DFT results

1. Y6Bi17CrO36 [P1]: r2SCANh (remark: the magnetic order is undecided) largest atomic moment 2.41 μB, magnetisation 0.03 T
2. ordered In0.25Al0.75As [P-43m], point defect Co_Al: the study of a defect (r2SCAN, against HSE06's band edges) defect's formation energy in mid-gap, under the growth that favours it 1.01 eV
3. Ni3Si4 [R-3m], (10-14) slab, nonmagnetic calculation: r2SCAN meta-GGA surface energy 1.39 J/m2
4. L12 TiRh3: phonons alone in r2SCAN, at 300 K mean free path of electrons at 300 K in r2SCAN 7.1 nm
5. CdAu2SiSe2S2 [C2]: G₀W₀@r2SCAN calculated band gap by G0W0 2.93 eV
6. Pt4AlGe3 [Cm], (31-1) slab: r2SCAN meta-GGA surface energy 0.93 J/m2
7. Ba2PtO3 [Immm]: HSE06 hybrid DFT calculated least direct gap 1.92 eV
8. Pt2Bi5 [C2/c], (111) slab: r2SCAN+rVV10 surface energy 0.77 J/m2
9. TlCuHf2Se5 [Cmcm], (010) slab: r2SCAN+rVV10 ionization energy 4.51 eV
10. double perovskite Ba2YBiO6: r2SCAN+rVV10 formation energy -2.74 eV/atom
11. Sc17B36Sb [R-3m]: r2SCAN meta-GGA bulk modulus 189 GPa
12. ordered Mg0.75Zn0.25Te [P-43m], (110) slab: r2SCAN meta-GGA surface energy 0.36 J/m2
13. Th4Si3S [Cmmm]: r2SCAN meta-GGA net magnetic moment 0.00 μB/atom
14. Ga4SnSb2Te [I-42m], interstitial F: the study of a defect (r2SCAN+rVV10, against HSE06's band edges) defect's formation energy in mid-gap, under the growth that favours it 1.06 eV, interstitial's formation energy in mid-gap, from its element -2.87 eV
15. CuGe53 [F-43m]: r2SCAN meta-GGA volume 22.8 Å³/atom
16. Hf7WO16 [Fm-3m]: r2SCAN meta-GGA net magnetic moment 0.00 μB/atom